Computed values

formula; symmetry; theory; calculated band-gap energy [eV]
Cl2 Zn1; #136; PW91; 2.9